Simulation summary

zinc-blende GeSi (F-43m), Cr on Si's site by HSE -> distance from the Cr atom to its nearest neighbour, Ge (charge 0) 2.46 Å, displacement of the Cr atom from the lattice site (charge 0) 0.14 Å, distance from the Cr atom to its nearest neighbour, Ge (charge -1) 2.43 Å, displacement of the Cr atom from the lattice site (charge -1) 0.05 Å